Computed values

α-Al2O3 (space group R-3c), Sc-on-Al substitution, charge +1, spin 1/2, about C1 symmetry, nucleus: Al with 6 O at 1.84 to 1.97 Å, 1.92 Å from the atom with the most spin
functional: DD-PBE0 on HSE06 geometries
remark: the sign means little, as η is near 1
²⁷Al C_Q: 2.93 MHz